DFT results

Crystal; System; Method; Theoretical HOMO–LUMO gap at the Γ point in a periodic sheet of 68 atoms [eV]
one H2O molecule on free-standing monolayer h-BN with a four-atom hole (one N and its three neighbours) whose 6 rim atoms are replaced by O; in its physisorption well; HSE06-D3(BJ) on r²SCAN+rVV10 geometries; 5.92